First-principles data

| Crystal | Space group | System | Theory | Length of the most stretched Zn–Se bond at 38.5% shear strain [Å] | Length of the most stretched Zn–Se bond at 42% shear strain [Å] | Length of the most stretched Zn–Se bond at 45.5% shear strain [Å] |
|---|---|---|---|---|---|---|
| cubic ZnSe | F4̄3m | pure shear stress on the (111) plane in the [11̄0] direction | DFT-r2SCAN | 2.567 | 2.591 | 2.615 |